1. initially bare β-Si3N4(10-10), then modified (added HF: 6.8 per nm²), recoil ejection of NH3 from the surface, NH₃ kicked as a whole along the outward surface normal, no covalent bonds to the surface, N 0.69 Å below the highest atom, 1.32 nm² cell, 0 K: r²SCAN molecular dynamics (remark: not checked against measurements) estimated outward kinetic energy of the ejected NH₃ after a recoil of 0.6378 eV 0.16 eV, estimated outward kinetic energy of the ejected NH₃ after a recoil of 1.063 eV 0.58 eV